First-principles data

Sb_Si substitution at a Si dangling bond backed by two C and one N, near the interface of nitridated SiO2 on 4H-SiC(11-20), 0.7 Å on the 4H-SiC side of interface 2; TASK (remark: one site in one model; shallow levels aren't counted); thermodynamically stable charge state over the entire 4H-SiC band gap 0.00 e